| Formula | Case | Theory | Remark | Indium-115 quadrupolar coupling C_Q [MHz] | EFG asymmetry parameter η |
|---|---|---|---|---|---|
| amorphous oxide with a metal composition of In:Ga:Zn = 3:1:2 | In atom (bonded to 6 O; 2.48 Å from the defect) at interstitial H (charge -1; as a hydroxyl; nearest metals In at 2.5 Å, In at 2.6 Å, Zn at 2.6 Å, Zn at 2.7 Å and Zn at 2.7 Å) | r²SCAN | such values missed their lab check, which had only other elements; a learned potential made the glass; metals trap two of the electrons, and in HSE06 such forms are almost never as stable as charge +1; includes a lasting rearrangement of the glass | -227 | 0.55 |